Simulation summary

We ran r2SCAN+rVV10 on Br2Ga(101) (Pnna) (Ga termination above Br) and found that its outward displacement of the outermost Ga atoms relative to the slab centre is -0.22 Å.